With a dielectric-dependent hybrid + SOC, we obtain for the interface of SrHf0.75Ti0.25O3 with KTaO3 (substrate: SrZrO3(001)) (remark: this method failed a lab check: barrier for electrons) a conduction band discontinuity ΔEc (positive if higher in KTaO3) of -0.979 eV.
Calculations on Sc on AlGaN2(10-10) with DFT-r2SCAN yield an interfacial energy γ of -4.48 J m⁻².